DFT results

* Y2HfTiO7 (Cm), -1% biaxial strain in the (010) plane: PBEsol computed energy band gap 4.2 eV
* NbHfP (No. 62): PBE computed energy band gap 0.0 eV
* Si4N4SO (No. 8): HSE06 computed energy band gap 6.0 eV
* Cd2PI (R3m): PBE0 computed energy band gap 1.5 eV